At the r²SCAN level, Zr2MoC3 (P63/mmc) shows a theoretical Eg of 0.00 eV.
At the HSE06 level, Hf3SnB8O20 (P1, no. 1) shows a theoretical Eg of 5.13 eV.
According to HSE06, AlNbCl8 (Immm, no. 71) has a theoretical Eg of 3.49 eV.
At the HSE06 level, HfTa2O7 (Pnna, no. 52) shows a theoretical Eg of 4.52 eV.
At the HSE06 level, CsCuSnS3 (P4/mcc, no. 124) shows a theoretical Eg of 2.74 eV.
At the r²SCAN level, CaNi4B (P6/mmm) shows a theoretical Eg of 0.00 eV.
At the r2SCAN+rVV10 level, Bi2Se (P-3m1) shows a theoretical Eg of 0.00 eV.
According to HSE06, PbTiO4 (C2/c, no. 15) has a theoretical Eg of 2.84 eV.
According to HSE06, Ba3Sr9Bi4Br12 (R-3m, no. 166) has a theoretical Eg of 1.95 eV.
At the HSE06 level, Ho3PON4 (I4/mcm) (remark: 4f levels left out) shows a theoretical Eg of 2.75 eV.
At the HSE06 level, FeSe2 (Pa-3) shows a theoretical Eg of 1.52 eV. In experiments on FeSe2 (Pnnm), the band gap is 0.9 eV.
At the r2SCAN+U+rVV10 level, AgV2O6 (P-1) shows a theoretical Eg of 0.71 eV.
At the r2SCANh level, Ag32N15S8O16F (P1, no. 1) shows a theoretical Eg of 1.78 eV.
At the HSE06 level, Nd15Bi2O4(AsO4)15 (P1) (remark: 4f levels left out) shows a theoretical Eg of 3.72 eV.
According to HSE06, Mg2PtTi2O8 (C2/m) has a theoretical Eg of 3.66 eV.
At the HSE06 level, Dy3CdO2(BH4)2Br3F2 (P3) (remark: 4f levels left out) shows a theoretical Eg of 3.43 eV.